DFT results

GaPd4Sc2Y in R-3m
functional: r2SCAN
B0: 97 GPa